Calculated properties

Calculations on the Ruddlesden-Popper phase Ca3Hf2O7 ((001) film at 0% biaxial strain, space group Cmc21, the ideal Ruddlesden-Popper cell's axes a ≤ b) with PBEsol on r²SCAN+rVV10 geometries (remark: not checked against measurements) yield an average calcium Born charge along a of 2.37 e, an avg. Ca Born effective charge (BEC, bb component) of 2.37 e, a site-averaged BEC of Ca along c of 2.48 e, an average hafnium Born charge along a of 5.56 e, an avg. Hf Born effective charge (BEC, bb component) of 5.56 e and a site-averaged BEC of Hf along c of 5.10 e.
With PBEsol on r²SCAN+rVV10 geometries, we obtain for perovskite-structured CaZrO3 ((110) film at +2% biaxial strain, space group Pnma, pseudocubic axes a ≤ b) (remark: not checked against measurements) an average calcium Born charge along a of 2.44 e, an avg. Ca Born effective charge (BEC, bb component) of 2.44 e, a site-averaged BEC of Ca along c of 2.35 e, an average zirconium Born charge along a of 5.88 e, an avg. Zr Born effective charge (BEC, bb component) of 5.88 e and a site-averaged BEC of Zr along c of 5.71 e.
Calculations on Ruddlesden-Popper Ca2SnO4 (stress-free, space group Pbca, the ideal Ruddlesden-Popper cell's axes a ≤ b) with PBEsol on r²SCAN+rVV10 geometries (remark: not checked against measurements) yield an average calcium Born charge along a of 2.33 e, an avg. Ca Born effective charge (BEC, bb component) of 2.33 e, a site-averaged BEC of Ca along c of 2.49 e, an average tin Born charge along a of 4.24 e, an avg. Sn Born effective charge (BEC, bb component) of 4.24 e and a site-averaged BEC of Sn along c of 3.53 e.
With PBEsol on r²SCAN+rVV10 geometries, we obtain for perovskite CaTiO3 with 1 Y for Ti and 1 interstitial H in 8 formula units (lowest arrangement found, stress-free, space group P1, pseudocubic axes a ≤ b ≤ c) (remark: not checked against measurements) an average calcium Born charge along a of 2.49 e, an avg. Ca Born effective charge (BEC, bb component) of 2.41 e, a site-averaged BEC of Ca along c of 2.43 e, an average titanium Born charge along a of 6.07 e, an avg. Ti Born effective charge (BEC, bb component) of 5.93 e and a site-averaged BEC of Ti along c of 5.76 e.
Calculations on Y/F co-doped CaTiO3 perovskite (1 Y replacing Ti and 1 F replacing O per 8 f.u.) (lowest arrangement found, stress-free, space group P1, pseudocubic axes a ≤ b ≤ c) with PBEsol on r²SCAN+rVV10 geometries (remark: not checked against measurements) yield an average calcium Born charge along a of 2.43 e, an avg. Ca Born effective charge (BEC, bb component) of 2.43 e, a site-averaged BEC of Ca along c of 2.47 e, an average titanium Born charge along a of 6.22 e, an avg. Ti Born effective charge (BEC, bb component) of 6.15 e and a site-averaged BEC of Ti along c of 5.94 e.
With PBEsol on r²SCAN+rVV10 geometries, we obtain for perovskite CaTiO3 with 1 Al for Ti and 1 Ta for Ti in 8 formula units (lowest arrangement found, stress-free, space group P-1, pseudocubic axes a ≤ b ≤ c) (remark: not checked against measurements) an average calcium Born charge along a of 2.46 e, an avg. Ca Born effective charge (BEC, bb component) of 2.48 e, a site-averaged BEC of Ca along c of 2.48 e, an average titanium Born charge along a of 6.68 e, an avg. Ti Born effective charge (BEC, bb component) of 6.69 e and a site-averaged BEC of Ti along c of 6.64 e.
With PBEsol on r²SCAN+rVV10 geometries, we obtain for Ca-doped SrHfO3 perovskite (2 Ca replacing Sr per 8 f.u.) (one quasi-random cell, stress-free, space group P21/m, pseudocubic axes a ≤ b ≤ c) (remark: not checked against measurements) an average calcium Born charge along a of 2.36 e, an avg. Ca Born effective charge (BEC, bb component) of 2.43 e, a site-averaged BEC of Ca along c of 2.67 e, an average strontium Born charge along a of 2.52 e, an avg. Sr Born effective charge (BEC, bb component) of 2.46 e and a site-averaged BEC of Sr along c of 2.50 e.
Calculations on Zr-doped CaTiO3 perovskite (4 Zr replacing Ti per 8 f.u.) (one quasi-random cell, stress-free, space group P1, pseudocubic axes a ≤ b ≤ c) with PBEsol on r²SCAN+rVV10 geometries (remark: not checked against measurements) yield an average calcium Born charge along a of 2.39 e, an avg. Ca Born effective charge (BEC, bb component) of 2.43 e, a site-averaged BEC of Ca along c of 2.47 e, an average titanium Born charge along a of 5.88 e, an avg. Ti Born effective charge (BEC, bb component) of 5.97 e and a site-averaged BEC of Ti along c of 5.89 e.
Calculations on perovskite CaTiO3 with 4 Sn for Ti in 8 formula units (one quasi-random cell, stress-free, space group P1, pseudocubic axes a ≤ b ≤ c) with PBEsol on r²SCAN+rVV10 geometries (remark: not checked against measurements) yield an average calcium Born charge along a of 2.40 e, an avg. Ca Born effective charge (BEC, bb component) of 2.47 e, a site-averaged BEC of Ca along c of 2.46 e, an average titanium Born charge along a of 6.09 e, an avg. Ti Born effective charge (BEC, bb component) of 5.80 e and a site-averaged BEC of Ti along c of 5.84 e.
With PBEsol on r²SCAN+rVV10 geometries, we obtain for CaTiO3 in the perovskite structure with 1 vacant Ca site and 1 vacant O site for every 8 formula units (lowest arrangement found, stress-free, space group P1, pseudocubic axes a ≤ b ≤ c) (remark: not checked against measurements; functionals give different space groups) an average calcium Born charge along a of 2.41 e, an avg. Ca Born effective charge (BEC, bb component) of 2.45 e, a site-averaged BEC of Ca along c of 2.47 e, an average titanium Born charge along a of 6.47 e, an avg. Ti Born effective charge (BEC, bb component) of 6.35 e and a site-averaged BEC of Ti along c of 6.02 e.
With PBEsol on r²SCAN+rVV10 geometries, we obtain for rutile-phase TiO2 containing 1 Ca and 2 Ta in place of Ti atoms per 16 formula units (lowest arrangement found, stress-free, space group P1, the ideal rutile cell's axes a ≤ b) (remark: not checked against measurements; the rutile cell can't hold a distortion that may lower it) an average calcium Born charge along a of 2.79 e, an avg. Ca Born effective charge (BEC, bb component) of 2.79 e, a site-averaged BEC of Ca along c of 2.93 e, an average titanium Born charge along a of 6.02 e, an avg. Ti Born effective charge (BEC, bb component) of 5.97 e and a site-averaged BEC of Ti along c of 7.30 e.